DFT results

crystal & space group & functional & theoretical band gap [eV] \\
\hline
BaSr$_{5}$Au$_{3}$ & P2/m, No. 10 & r2SCAN & 0.00 \\
Li2TaSbO6 & R3 & HSE06 & 4.91 \\